Computed values

Formula, Symmetry, System, Theory, Result
Mg3Be3Se4Te2, P3m1, -, HSE06, computed electronic band gap 2.13 eV
CsRb2ReO4, I-4, ε_biax = +1.6% in the (001) plane, PBEsol, lowest zone-center optical phonon frequency (negative if imaginary) 54.35 1/cm; ε∞ (isotropic average) 3.309; zero-frequency electronic refractive index (directional average) 1.819; ne − no -0.047
TiVSn2O8, Immm, -, PBEsol+DMFT, maximum long-time d-shell magnetic moment in the paramagnetic phase 0.998 μB; maximum equal-time d-shell moment 1.531 μB
Y2In2GaN5, R-3m, "under biaxial strain of -2.25% in the (10-10) plane, other dimensions fixed", GW (G0W0@HSE06), computed electronic band gap 2.62 eV